{"formula": "F6 Fe1 Mg1 Na1", "sg": "No. 163", "xc": "r2SCAN+U", "theoretical band gap [eV]": 4.2}
{"formula": "Ca3 Li4 N6 Si2", "sg": "No. 12", "xc": "HSE06", "theoretical least direct gap [eV]": 4.02}